{"compound": "Ni3RuSi4", "space_group": "Pm, no. 6", "method": "DFT (r2SCAN)", "phonon-limited resistivity at 300 K along the most conductive direction (r2SCAN) [μΩ·cm]": 13.64}
{"compound": "YMoN3(100) slab", "space_group": "C2/c, no. 15", "method": "DFT (r2SCAN)", "surface energy per unit area [J/m²]": 1.6}